Task: estimate the r2SCAN result for an O atom (neighbours Ga at 1.87 Å (which has 4 O), Ga at 1.88 Å (4 O), Zn at 2.00 Å (3 O); 3.35 Å from the defect) at an O vacancy holding one H (charge 0; as H on metal; the missing O was bonded to 2 Ga and 1 Zn; nearest metals Ga at 1.8 Å, Zn at 2.0 Å, Ga at 2.9 Å, Zn at 3.0 Å and Zn at 3.1 Å) in non-crystalline Ga-Zn oxide of metal composition Ga:Zn = 1:1 (remark: a learned potential made the glass; this form is never the stable one in HSE06).
Answer: s-orbital spin population in the atom's PAW sphere 0.007 electrons and p component of the local spin magnetization in the PAW sphere 0.051 electrons

Task: estimate the r2SCAN result for an In atom (neighbours O at 2.10, 2.10, 2.23, 2.24, 2.40 and 2.44 Å; nearest metal Ga at 3.07 Å; 3.75 Å from the defect) at an O vacancy (charge +1; the missing O was bonded to 1 In and 3 Ga; nearest metals Ga at 1.6 Å, Ga at 1.8 Å, Ga at 2.3 Å, In at 2.4 Å and Ga at 3.2 Å) in a-InGaZnO (In:Ga:Zn = 1:3:2) (remark: a learned potential made the glass; this form is never the stable one in HSE06).
Answer: s-orbital spin population in the atom's PAW sphere 0.002 electrons, p component of the local spin magnetization in the PAW sphere 0.000 electrons and local d spin magnetization in the PAW sphere 0.000 electrons

Task: estimate the HSE06 on r²SCAN geometries result for an O atom (neighbours Ga at 1.94 Å (which has 4 O), Ga at 1.98 Å (4 O), Zn at 2.03 Å (4 O), In at 2.32 Å (4 O); 3.52 Å from the defect) at an O vacancy holding one H (charge 0; as H on metal; the missing O was bonded to 1 In and 2 Ga; nearest metals Ga at 1.7 Å, In at 2.3 Å, Ga at 2.5 Å, Ga at 3.5 Å and Zn at 3.6 Å) in InGaZnO₄ in a low-density amorphous state at 5.53 g/cm³ (remark: a learned potential made the glass; it may ionize in a larger cell; this form is never the stable one in HSE06).
Answer: s-orbital spin population in the atom's PAW sphere 0.013 electrons and p component of the local spin magnetization in the PAW sphere 0.058 electrons

Q: What does r2SCAN give for an In atom (neighbours O at 2.09, 2.10, 2.13 and 2.22 Å; H at 2.23 Å; nearest metal Ga at 2.76 Å; 1.84 Å from the defect) at an O vacancy holding one H (charge 0; as H on metal; the missing O was bonded to 1 In, 2 Ga and 1 Zn; nearest metals Ga at 1.7 Å, In at 1.8 Å, Ga at 2.1 Å, Zn at 2.6 Å and Zn at 3.6 Å) in amorphous In-Ga-Zn oxide (In:Ga:Zn = 1:2:1) (remark: a learned potential made the glass; this form is never the stable one in HSE06)?
A: The s-orbital spin population in the atom's PAW sphere is 0.045 electrons, the p component of the local spin magnetization in the PAW sphere is 0.054 electrons and the local d spin magnetization in the PAW sphere is 0.015 electrons.

Task: estimate the r2SCAN result for a Ga atom (neighbours O at 1.84, 1.85 and 1.89 Å; nearest metal Ga at 3.17 Å; 3.75 Å from the defect) with the most spin in its sphere at an O vacancy holding two H (charge +1; as one H on metal and a hydroxyl; the missing O was bonded to 3 Ga; nearest metals Ga at 2.0 Å, Ga at 2.2 Å, Ga at 2.6 Å, Ga at 2.7 Å and Ga at 2.9 Å) in a-Ga₂O₃ (remark: a learned potential made the glass; this form is never the stable one in HSE06).
Answer: s-orbital spin population in the atom's PAW sphere 0.147 electrons, p component of the local spin magnetization in the PAW sphere 0.133 electrons and local d spin magnetization in the PAW sphere 0.002 electrons

Q: What does HSE06 on r²SCAN geometries give for an O atom (neighbours Zn at 2.01 Å (which has 4 O), Zn at 2.03 Å (4 O), Zn at 2.09 Å (4 O), In at 2.24 Å (5 O); 2.35 Å from the defect) at interstitial H (charge 0; as H on metal; nearest metals Zn at 1.8 Å, Zn at 1.8 Å, Zn at 2.9 Å, Zn at 3.1 Å and In at 3.6 Å) in non-crystalline In-Zn oxide of metal composition In:Zn = 1:1 (remark: a learned potential made the glass; this form is never the stable one in HSE06)?
A: The s-orbital spin population in the atom's PAW sphere is 0.008 electrons and the p component of the local spin magnetization in the PAW sphere is 0.204 electrons.

Q: What does LAK on r²SCAN geometries give for an O atom (neighbours Zn at 1.95 Å (which has 4 O), Zn at 2.01 Å (4 O), Zn at 2.08 Å (4 O), Ga at 2.10 Å (4 O); 2.51 Å from the defect) at an O vacancy (charge +1; the missing O was bonded to 2 In, 1 Ga and 1 Zn; nearest metals Ga at 1.8 Å, In at 2.3 Å, In at 2.4 Å, Zn at 2.5 Å and Ga at 3.2 Å) in a-InGaZnO (In:Ga:Zn = 2:1:3) (remark: a learned potential made the glass; it may ionize in a larger cell; this form is never the stable one in HSE06)?
A: The s-orbital spin population in the atom's PAW sphere is 0.006 electrons and the p component of the local spin magnetization in the PAW sphere is 0.034 electrons.

Q: What does HSE06 on r²SCAN geometries give for a Zn atom (neighbours O at 1.97, 1.98, 1.98 and 2.00 Å; nearest metal Zn at 2.79 Å; 3.03 Å from the defect) at interstitial H (charge 0; as H on metal; nearest metals Zn at 1.7 Å, Zn at 1.7 Å, Ga at 2.9 Å, Zn at 3.0 Å and Zn at 3.1 Å) in amorphous Ga-Zn oxide (Ga:Zn = 1:5) (remark: a learned potential made the glass; the structure isn't a minimum in HSE06; this form is never the stable one in HSE06)?
A: The s-orbital spin population in the atom's PAW sphere is -0.002 electrons, the p component of the local spin magnetization in the PAW sphere is -0.001 electrons and the local d spin magnetization in the PAW sphere is 0.004 electrons.

Task: estimate the r2SCAN result for a Ga atom (neighbours O at 1.89, 1.91, 1.94, 2.00 and 2.04 Å; nearest metal Zn at 2.99 Å; 4.45 Å from the defect) at an O vacancy (charge +1; the missing O was bonded to 2 Ga and 1 Zn; nearest metals Ga at 1.6 Å, Zn at 2.0 Å, Ga at 2.5 Å, Ga at 2.8 Å and Ga at 3.2 Å) in non-crystalline Ga-Zn oxide of metal composition Ga:Zn = 5:1 (remark: a learned potential made the glass; this form is never the stable one in HSE06).
Answer: s-orbital spin population in the atom's PAW sphere 0.006 electrons, p component of the local spin magnetization in the PAW sphere 0.003 electrons and local d spin magnetization in the PAW sphere 0.001 electrons

Q: What does r2SCAN give for an O atom (neighbours Ga at 1.85 Å (which has 3 O), In at 2.14 Å (5 O), In at 2.19 Å (6 O); 3.09 Å from the defect) at an O vacancy (charge +1; the missing O was bonded to 3 Ga; nearest metals Ga at 1.6 Å, Ga at 1.8 Å, Ga at 2.4 Å, Ga at 3.6 Å and Ga at 3.7 Å) in a-InGaZnO (In:Ga:Zn = 1:4:1) (remark: a learned potential made the glass; this form is never the stable one in HSE06)?
A: The s-orbital spin population in the atom's PAW sphere is 0.005 electrons and the p component of the local spin magnetization in the PAW sphere is 0.057 electrons.

Q: What does r2SCAN give for an In atom (neighbours O at 2.09, 2.11, 2.16, 2.17 and 2.58 Å; nearest metal In at 2.90 Å; 3.7 Å from the defect) at an O vacancy holding one H (charge 0; as H on metal; the missing O was bonded to 2 In and 2 Ga; nearest metals Ga at 2.0 Å, In at 2.3 Å, Ga at 2.4 Å, In at 2.4 Å and Ga at 3.4 Å) in non-crystalline In-Ga oxide of metal composition In:Ga = 3:1 (remark: a learned potential made the glass; it may ionize in a larger cell; this form is never the stable one in HSE06)?
A: The s-orbital spin population in the atom's PAW sphere is 0.043 electrons, the p component of the local spin magnetization in the PAW sphere is 0.041 electrons and the local d spin magnetization in the PAW sphere is 0.014 electrons.

Q: What does r2SCAN give for a Ga atom (neighbours O at 1.83, 1.85 and 1.86 Å; H at 1.63 Å; nearest metal Ga at 3.02 Å; 1.63 Å from the defect) at an O vacancy holding two H (charge +1; as two H on metals; the missing O was bonded to 1 Ga and 2 Zn; nearest metals Ga at 1.9 Å, Zn at 2.0 Å, Zn at 2.2 Å, Zn at 3.2 Å and Ga at 3.3 Å) in a-InGaZnO (In:Ga:Zn = 1:1:2) (remark: a learned potential made the glass; the structure isn't a minimum in HSE06; this form is never the stable one in HSE06)?
A: The s-orbital spin population in the atom's PAW sphere is 0.002 electrons, the p component of the local spin magnetization in the PAW sphere is 0.006 electrons and the local d spin magnetization in the PAW sphere is 0.002 electrons.

Task: estimate the LAK on r²SCAN geometries result for a Zn atom (neighbours O at 1.90, 2.03 and 2.06 Å; nearest metal Zn at 2.61 Å; 2.2 Å from the defect) at an O vacancy (charge +1; the missing O was bonded to 1 In, 1 Ga and 1 Zn; nearest metals In at 2.1 Å, Zn at 2.2 Å, Ga at 2.5 Å, Zn at 3.4 Å and Zn at 3.5 Å) in a-InGaZnO (In:Ga:Zn = 2:1:2) (remark: a learned potential made the glass; it may ionize in a larger cell; this form is never the stable one in HSE06).
Answer: s-orbital spin population in the atom's PAW sphere 0.033 electrons, p component of the local spin magnetization in the PAW sphere 0.034 electrons and local d spin magnetization in the PAW sphere 0.009 electrons

Task: estimate the r2SCAN result for an In atom (neighbours O at 2.08, 2.09, 2.09, 2.19 and 2.26 Å; nearest metal In at 3.14 Å; 4.9 Å from the defect) at an O vacancy (charge +1; the missing O was bonded to 2 In and 1 Ga; nearest metals Ga at 1.7 Å, In at 2.1 Å, In at 2.4 Å, Ga at 3.4 Å and Zn at 3.5 Å) in a-InGaZnO (In:Ga:Zn = 3:1:2) (remark: a learned potential made the glass; this form is never the stable one in HSE06).
Answer: s-orbital spin population in the atom's PAW sphere 0.005 electrons, p component of the local spin magnetization in the PAW sphere 0.004 electrons and local d spin magnetization in the PAW sphere 0.001 electrons

Task: estimate the r2SCAN result for an In atom (neighbours O at 2.09, 2.19, 2.21, 2.26, 2.32 and 2.34 Å; nearest metal Zn at 3.00 Å; 5.55 Å from the defect) at an O vacancy (charge +1; the missing O was bonded to 1 In, 1 Ga and 1 Zn; nearest metals In at 2.1 Å, Ga at 2.2 Å, Zn at 2.4 Å, Zn at 3.2 Å and Ga at 3.2 Å) in amorphous In-Ga-Zn oxide (In:Ga:Zn = 1:3:6) (remark: a learned potential made the glass; it may ionize in a larger cell; this form is never the stable one in HSE06).
Answer: s-orbital spin population in the atom's PAW sphere 0.007 electrons, p component of the local spin magnetization in the PAW sphere 0.003 electrons and local d spin magnetization in the PAW sphere 0.001 electrons

Task: estimate the HSE06 on r²SCAN geometries result for an O atom (neighbours Ga at 1.88 Å (which has 4 O), In at 2.03 Å (4 O), In at 2.19 Å (5 O); 2.25 Å from the defect) at an O vacancy (charge +1; the missing O was bonded to 3 In and 1 Ga; nearest metals In at 1.9 Å, In at 2.1 Å, Ga at 2.4 Å, In at 2.6 Å and In at 3.8 Å) in non-crystalline In-Ga oxide of metal composition In:Ga = 1:1 (remark: a learned potential made the glass; this form is never the stable one in HSE06).
Answer: s-orbital spin population in the atom's PAW sphere 0.006 electrons and p component of the local spin magnetization in the PAW sphere 0.043 electrons

Q: What does r2SCAN give for an O atom (neighbours Zn at 1.91 Å (which has 4 O), Zn at 1.95 Å (3 O), Zn at 1.97 Å (4 O), Zn at 2.11 Å (4 O); 2.5 Å from the defect) at an O vacancy holding two H (charge +1; as two H on metals; the missing O was bonded to 1 In and 3 Zn; nearest metals Zn at 1.7 Å, In at 1.9 Å, Zn at 2.2 Å, Zn at 2.7 Å and In at 3.2 Å) in non-crystalline In-Zn oxide of metal composition In:Zn = 1:2 (remark: a learned potential made the glass; this form is never the stable one in HSE06)?
A: The s-orbital spin population in the atom's PAW sphere is 0.003 electrons and the p component of the local spin magnetization in the PAW sphere is 0.076 electrons.

Q: What does HSE06 on r²SCAN geometries give for a Zn atom (neighbours O at 1.95, 1.98, 2.00 and 2.08 Å; H at 1.75 Å; nearest metal In at 3.07 Å; 1.75 Å from the defect) at interstitial H (charge 0; as H on metal; nearest metals Zn at 1.7 Å, In at 2.2 Å, In at 2.8 Å, In at 3.0 Å and Ga at 3.2 Å) in a-InGaZnO (In:Ga:Zn = 10:1:1) (remark: a learned potential made the glass; the structure isn't a minimum in HSE06; this form is never the stable one in HSE06)?
A: The s-orbital spin population in the atom's PAW sphere is -0.008 electrons, the p component of the local spin magnetization in the PAW sphere is 0.004 electrons and the local d spin magnetization in the PAW sphere is 0.064 electrons.

Task: estimate the LAK on r²SCAN geometries result for an In atom (neighbours O at 2.09, 2.10, 2.16, 2.16 and 2.19 Å; nearest metal Ga at 3.33 Å; 4.75 Å from the defect) at an O vacancy (charge +1; the missing O was bonded to 1 In and 2 Ga; nearest metals Ga at 1.8 Å, Ga at 1.9 Å, In at 2.0 Å, Ga at 3.0 Å and Ga at 3.3 Å) in non-crystalline In-Ga oxide of metal composition In:Ga = 1:2 (remark: a learned potential made the glass; this form is never the stable one in HSE06).
Answer: s-orbital spin population in the atom's PAW sphere 0.002 electrons, p component of the local spin magnetization in the PAW sphere 0.001 electrons and local d spin magnetization in the PAW sphere 0.000 electrons

Task: estimate the r2SCAN result for an H atom (neighbours Zn at 1.71 Å (which has 3 O), Zn at 1.85 Å (3 O), Zn at 1.96 Å (4 O); nearest O at 2.57 and 2.59 Å; H at 1.96 Å) at an O vacancy holding two H (charge +1; as two H on metals; the missing O was bonded to 4 Zn; nearest metals Zn at 1.8 Å, Zn at 1.9 Å, Zn at 1.9 Å, Zn at 2.1 Å and Ga at 3.5 Å) in a-InGaZnO (In:Ga:Zn = 5:1:6) (remark: a learned potential made the glass; the structure isn't a minimum in HSE06; this form is never the stable one in HSE06).
Answer: s-orbital spin population in the atom's PAW sphere 0.100 electrons

Q: What does HSE06 on r²SCAN geometries give for an In atom (neighbours O at 2.11, 2.13, 2.17, 2.18, 2.20 and 2.61 Å; nearest metal Zn at 3.14 Å; 3.73 Å from the defect) at an O vacancy (charge +1; the missing O was bonded to 2 In and 2 Ga; nearest metals In at 2.1 Å, Ga at 2.3 Å, In at 2.3 Å, Ga at 2.4 Å and In at 3.0 Å) in a-InGaZnO (In:Ga:Zn = 3:2:1) (remark: a learned potential made the glass; it may ionize in a larger cell; this form is never the stable one in HSE06)?
A: The s-orbital spin population in the atom's PAW sphere is 0.008 electrons, the p component of the local spin magnetization in the PAW sphere is 0.000 electrons and the local d spin magnetization in the PAW sphere is 0.000 electrons.

Q: What does HSE06 on r²SCAN geometries give for an In atom (neighbours O at 2.08, 2.13, 2.13, 2.20 and 2.21 Å; nearest metal Zn at 3.03 Å; 3.76 Å from the defect) at interstitial H (charge 0; as H on metal; nearest metals Zn at 1.7 Å, Zn at 1.7 Å, Zn at 3.3 Å, Ga at 3.4 Å and In at 3.5 Å) in a-InGaZnO (In:Ga:Zn = 1:1:4) (remark: a learned potential made the glass; the structure isn't a minimum in HSE06; this form is never the stable one in HSE06)?
A: The s-orbital spin population in the atom's PAW sphere is -0.002 electrons, the p component of the local spin magnetization in the PAW sphere is -0.003 electrons and the local d spin magnetization in the PAW sphere is 0.001 electrons.

Q: What does r2SCAN give for an O atom (neighbours In at 2.06 Å (which has 5 O), In at 2.11 Å (4 O), In at 2.13 Å (5 O); 3.67 Å from the defect) at an O vacancy (charge +1; the missing O was bonded to 3 In; nearest metals In at 1.9 Å, In at 2.1 Å, In at 2.7 Å, Zn at 3.2 Å and In at 3.6 Å) in a-InGaZnO (In:Ga:Zn = 3:1:1) (remark: a learned potential made the glass; this form is never the stable one in HSE06)?
A: The s-orbital spin population in the atom's PAW sphere is 0.003 electrons and the p component of the local spin magnetization in the PAW sphere is 0.045 electrons.

Q: What does LAK on r²SCAN geometries give for an O atom (neighbours Ga at 1.93 Å (which has 4 O), In at 2.07 Å (4 O), In at 2.27 Å (6 O), In at 2.51 Å (6 O); 3.47 Å from the defect) at an O vacancy (charge +1; the missing O was bonded to 3 In and 2 Zn; nearest metals In at 2.4 Å, Zn at 2.4 Å, In at 2.5 Å, Zn at 2.5 Å and In at 2.6 Å) in a-InGaZnO (In:Ga:Zn = 4:1:1) (remark: a learned potential made the glass; it may ionize in a larger cell; this form is never the stable one in HSE06)?
A: The s-orbital spin population in the atom's PAW sphere is 0.005 electrons and the p component of the local spin magnetization in the PAW sphere is 0.053 electrons.

Q: What does HSE06 on r²SCAN geometries give for a Zn atom (neighbours O at 1.92, 1.97 and 2.07 Å; nearest metal Zn at 2.70 Å; 1.84 Å from the defect) at an O vacancy (charge +1; the missing O was bonded to 1 In and 2 Zn; nearest metals Zn at 1.8 Å, In at 2.1 Å, Zn at 2.5 Å, In at 3.5 Å and In at 3.5 Å) in amorphous In-Zn oxide (In:Zn = 2:1) (remark: a learned potential made the glass; this form is never the stable one in HSE06)?
A: The s-orbital spin population in the atom's PAW sphere is 0.042 electrons, the p component of the local spin magnetization in the PAW sphere is 0.053 electrons and the local d spin magnetization in the PAW sphere is 0.009 electrons.

Q: What does r2SCAN give for an O atom (neighbours Zn at 1.93 Å (which has 3 O), Zn at 2.02 Å (4 O), Zn at 2.05 Å (4 O), In at 2.09 Å (5 O); 2.41 Å from the defect) at interstitial H (charge 0; as H on metal; nearest metals Zn at 1.7 Å, Zn at 1.8 Å, Zn at 2.5 Å, Zn at 2.8 Å and Zn at 2.8 Å) in non-crystalline In-Zn oxide of metal composition In:Zn = 1:3 (remark: a learned potential made the glass; the structure isn't a minimum in HSE06; this form is never the stable one in HSE06)?
A: The s-orbital spin population in the atom's PAW sphere is 0.002 electrons and the p component of the local spin magnetization in the PAW sphere is 0.066 electrons.

Q: What does HSE06 on r²SCAN geometries give for a Ga atom (neighbours O at 1.78, 1.86 and 1.87 Å; nearest metal Ga at 2.88 Å; 1.71 Å from the defect) with the most spin in its sphere at an O vacancy (charge +1; the missing O was bonded to 2 Ga and 1 Zn; nearest metals Ga at 1.7 Å, Ga at 1.7 Å, Zn at 2.2 Å, Zn at 2.7 Å and Zn at 3.6 Å) in non-crystalline Ga-Zn oxide of metal composition Ga:Zn = 1:2 (remark: a learned potential made the glass; this form is never the stable one in HSE06)?
A: The s-orbital spin population in the atom's PAW sphere is 0.047 electrons, the p component of the local spin magnetization in the PAW sphere is 0.087 electrons and the local d spin magnetization in the PAW sphere is 0.014 electrons.